åkermanite (MgCa₂Si₂O₇); DFT-r2SCAN (remark: signs depend on the cell's orientation); piezoelectric stress coefficient (e14): 0.15 C/m²; piezoelectric stress coefficient (e36): -0.18 C/m²
Al₂SrO₄ (space group C2); DFT-r2SCAN; formation energy: -3.3 eV per atom; vs measured: Al2SrO4 (P21): formation enthalpy = -2340.5 kJ/mol (298 K)
Nb₈Ge (space group Fmmm); DFT-r2SCAN; superconducting gap: 1.0 meV; gap spread: 35 %; London penetration depth: 75 nm; coherence length: 38 nm; Sommerfeld coefficient with phonon enhancement: 30 mJ/(K² mol of formula units); states of both spins at Fermi level: 0.76 per eV per atom
AuAsO2 (space group C2), at 300 K; r²SCAN+rVV10; lattice thermal conductivity: 2.4 W/(m K); isotopically pure lattice thermal conductivity: 2.4 W/(m K); lattice thermal conductivity in 100 nm grains: 1.8 W/(m K); lattice thermal diffusivity: 1.2 mm²/s; isochoric heat capacity: 1.90 MJ/(m³ K); heat capacity weighted anharmonic linewidth percent of frequency: 2.4
Nb₂SrO₆ (space group Pbam); DFT-r2SCAN; nearest neighbours (Nb–O): 1.86 Å; nearest neighbours (Sr–O): 2.60 Å
AgLaBaO₃ (space group P2₁/m); DFT-r2SCAN; highest polar longitudinal frequency: 601 cm-1
AuGeAs (space group C2), mobile holes (h⁺); r²SCAN + spin-orbit coupling (remark: The undoped crystal's own electrons and holes change the coefficient by 10 μV/K or more up to 10¹⁹ per cm³ at 600 K and up to 10²⁰ at 900 K, and the second set's often at heavier doping and lower temperature too. Those values hang on the gap, and on giving electrons and holes the same relaxation time. r2SCAN usually makes a gap too narrow. HSE06 gives these bands a gap of 0.46 eV); highest power factor over relaxation time (300 K): 16 ×10¹⁰ W/(m K² s); highest power factor over relaxation time (600 K): 53 ×10¹⁰ W/(m K² s); highest power factor over relaxation time (900 K): 96 ×10¹⁰ W/(m K² s)
MoTbO₄Cl (space group C2/m), 300 K; DFT-r2SCAN; lattice thermal conductivity within one 100 nm grain (a): 1.6 W/(m K); lattice thermal conductivity within one 100 nm grain (b): 1.5 W/(m K); lattice thermal conductivity within one 100 nm grain (c): 1.9 W/(m K)
AlNbRu₂ (space group Fm3̄m), mobile holes (h⁺); r²SCAN + spin-orbit coupling (remark: The undoped crystal's own electrons and holes change the coefficient by 10 μV/K or more up to 10²⁰ per cm³ at 300 K, up to 10²⁰ at 600 K and up to 10²⁰ at 900 K, and the second set's often at heavier doping and lower temperature too. Those values hang on the overlap, and on giving electrons and holes the same relaxation time. HSE06 gives these bands a gap of 0.19 eV); Seebeck coefficient at 600 K (doping 1e+18 per cm³): 8 μV/K; Seebeck coefficient at 600 K (doping 1e+19 per cm³): 11 μV/K; Seebeck coefficient at 600 K (doping 1e+20 per cm³): 40 μV/K; Seebeck coefficient at 600 K (doping 1e+21 per cm³): 73 μV/K
PtYP (space group P6̄m2); DFT-r2SCAN; mean linear thermal expansion (100 K): 6.3 ppm/K; mean linear thermal expansion (200 K): 8.5 ppm/K; mean linear thermal expansion (300 K): 9.1 ppm/K; mean linear thermal expansion (400 K): 9.4 ppm/K; mean linear thermal expansion (500 K): 9.6 ppm/K; mean linear thermal expansion (700 K): 9.7 ppm/K
Bi₂CaF₁₂ (space group P1̄), conduction electrons; r²SCAN + spin-orbit coupling; Seebeck coefficient at 300 K (doping 1e+18 per cm³): -513 μV/K; Seebeck coefficient at 300 K (doping 1e+19 per cm³): -317 μV/K; Seebeck coefficient at 300 K (doping 1e+20 per cm³): -139 μV/K; Seebeck coefficient at 300 K (doping 1e+21 per cm³): -29 μV/K
Ti₂CrF₉ (space group C2); r²SCAN+U and HSE06; strongest infrared line: 520 cm-1; strongest infrared line's intensity: 1281 km/mol; total infrared intensity: 6180 km/mol; highest polar longitudinal frequency: 719 cm-1
PuSrCs₂O₆ (space group Fm3̄m), 300 K; DFT-r2SCAN; median free path (heat carriers): 27 nm; median speed (heat carriers): 2.1 km/s; median lifetime (heat carriers): 13 ps
Bi3FeO7 (space group P21); r²SCAN+U (remark: may be too low, without LO-TO splitting); highest phonon frequency: 639 cm-1
CuCNH2S2 (space group P212121); DFT-r2SCAN; highest polar longitudinal frequency: 3532 cm-1
Hg₂Ge₂As₃P (space group C2); r²SCAN+rVV10 (remark: without LO-TO splitting); highest zone-center phonon: 356 cm⁻¹
Zn₂CdMg₂Se₅ (space group Imm2), mobile holes (h⁺); HSE06 + spin-orbit coupling; highest power factor over relaxation time (300 K): 6.2 ×10¹⁰ W/(m K² s); highest power factor over relaxation time (600 K): 13 ×10¹⁰ W/(m K² s); highest power factor over relaxation time (900 K): 23 ×10¹⁰ W/(m K² s)
GeAs₂Te₄ (space group R3̄m), conduction electrons; r²SCAN + spin-orbit coupling (remark: The undoped crystal's own electrons and holes change the coefficient by 10 μV/K or more up to 10¹⁸ per cm³ at 300 K, up to 10¹⁹ at 600 K and up to 10²⁰ at 900 K, and the second set's often at heavier doping and lower temperature too. Those values hang on the gap, and on giving electrons and holes the same relaxation time. r2SCAN usually makes a gap too narrow. HSE06 gives these bands a gap of 0.31 eV); highest power factor over relaxation time (with a coefficient of at least 100 microvolt per K, 300 K): 17 ×10¹⁰ W/(m K² s)
BiSrO₃ (space group R3̄c); DFT-r2SCAN (remark: has imaginary modes); most imaginary phonon frequency: -552 cm-1
CrSnRuO6 (space group P42nm); PBEsol+U; highest polar longitudinal frequency: 721 cm-1
RhY₆O₁₂ (space group R3̄), 600 K; DFT-r2SCAN; frequency below which heat is carried in 100 nm grains (50%): 71 cm-1; frequency below which heat is carried in 100 nm grains (90%): 267 cm-1
CuAl2AsSe2 (space group I-4m2), at 600 K; DFT-r2SCAN; lattice thermal conductivity within one 100 nm grain (a): 2.9 W/(m K); lattice thermal conductivity within one 100 nm grain (b): 2.9 W/(m K); lattice thermal conductivity within one 100 nm grain (c): 1.2 W/(m K)
AlInCu₂S₄ (space group I4̄2m), conduction electrons; HSE06 + spin-orbit coupling; Seebeck coefficient at 900 K (doping 1e+18 per cm³): -453 μV/K; Seebeck coefficient at 900 K (doping 1e+19 per cm³): -260 μV/K; Seebeck coefficient at 900 K (doping 1e+20 per cm³): -107 μV/K
GaNaO₂ (space group R3̄m), 600 K; DFT-r2SCAN; frequency below which heat is carried (50%): 122 cm-1; frequency below which heat is carried (90%): 283 cm-1